First-principles data

When RuO4 [C2/c] (-1% biaxial strain in the (001) plane) is calculated with HSE06+D3, the volume is 16 Å³/atom. In experiments on unstrained CdSnAs2 (chalcopyrite, I-42d), a = 6.089, c = 11.925 Å (298 K) and the density is 5.72 g/cm³. When chalcopyrite CdSnAs₂ (biaxially strained by -0.75% in the (110) plane) is calculated with PBEsol, the lattice constant a is 6.105 Å, the lattice constant c is 11.92 Å, the density is 5.696 g/cm³, the mean distance to the nearest neighbour is 2.617 Å, the shortest distance from Cd to its first shell of neighbours is 2.624 Å and the longest distance from Cd to its first shell of neighbours is 2.631 Å. We ran PBEsol on Ni₂B₃ [P6₃/mmc, No. 194] and found that its volume is 8 Å³/atom. We ran HSE06 on Cu₂HgGeS₂Te₂ [Fmm2, No. 42] (remark: doubtful) and found that its calculated smallest direct gap is 0.584 eV. We ran MACE-MPA-0 (machine-learned potential) on VIn4 [Im-3m] and found that its volume is 25 Å³/atom. We ran PBEsol on CdZn5 [P-62m] and found that its volume is 15 Å³/atom. We ran PET-OMat-S (machine-learned potential) on Ni₃Ag₂PtCu₉ [Cm, No. 8] and found that its volume is 13 Å³/atom. When InGa₄AlP₆ [Pmm2, No. 25] (+3% uniaxial strain parallel to [001]) is calculated with HSE06, the longest distance from P to its first shell of neighbours is 2.530 Å and the mean transverse strain is -0.892 %. We ran PBEsol on SrVAlS₄ [P4/nbm, No. 125] and found that its formation energy is -1.3 eV/atom. We ran sX-LDA on K2PdHg2Cl8 [C2/m] and found that its calculated band gap is 3.4 eV. We ran r²SCAN on FeIr6Cu [P4/mmm] (on the lattice of FePt6Cu) (remark: doubtful) and found that its orbital moment of the most magnetic element is 0.109 μB. When NaCaYF₆ [P3, No. 143] is calculated with r²SCAN, the volume is 12 Å³/atom.